Computed values

We ran DFT (LDA) on wurtzite Al₀.₇₅Sc₀.₂₅N alloyed with Y at 16.7% of the cation sites (zero stress, single Al₂₈Sc₁₂Y₈N₄₈ SQS, lowest-energy unconstrained switching path found, 48 f.u. reversed) (remark: not checked against measurements) and found that its polarisation switching barrier is 42.7 meV per formula unit.
We ran DFT-r2SCAN on wurtzite Al0.67Sc0.33N with Y on 8.33% of the cation sites ((0001) film at +2% biaxial strain, one quasi-random Al28Sc16Y4N48 cell, uniform polarization reversal through the layered hexagonal structure) (remark: not checked against measurements) and found that its polarisation switching barrier is 128.3 meV per formula unit and its relative energy of the reversed state (initial state = 0, dopants not redistributed) is 2.9 meV per formula unit.
We ran r²SCAN+rVV10 on polar o-Hf₀.₅Zr₀.₅O₂ with 6.25% of the cations replaced by Sc and 1.56% of the O sites left vacant as compensation ((111)-oriented film at +1% epitaxial strain, biaxial, one Hf₁₅Zr₁₅Sc₂O₆₃ special quasirandom structure, uniform switching through the t-phase) (remark: not checked against measurements) and found that its polarisation switching barrier is 44.9 meV per formula unit, its relative energy of the reversed state (initial state = 0, dopants not redistributed) is 6.7 meV per formula unit, its c-axis spontaneous polarization, half the polarization change on switching is 47.8 μC/cm² and its out-of-plane component of the spontaneous polarization (P_s) is 27.5 μC/cm².
When wurtzite Al₀.₇₅Sc₀.₂₅N alloyed with Y at 8.33% of the cation sites (fully relaxed, one Al₃₂Sc₁₂Y₄N₄₈ SQS, uniform switching through the layered hexagonal (P6_3/mmc) structure) is calculated with HSE06 on r²SCAN+rVV10 geometries (remark: not checked against measurements), the polarisation switching barrier is 120.8 meV per formula unit.